MACE-MPA-0 (machine-learned potential) predicts that Co₂Cu (P3̄m1, no. 164) (+1% biaxial strain in the (0001) plane) has a strain energy E_s of 2.734 meV per atom and a mean in-plane stress σ_∥ (positive = tensile) of 3.784 GPa.
r2SCAN gives ThPt₂Ge₂ (P4/nmm, no. 129) (-1% biaxial strain in the (001) plane) (remark: doubtful) a strain energy E_s of 1.821 meV per atom.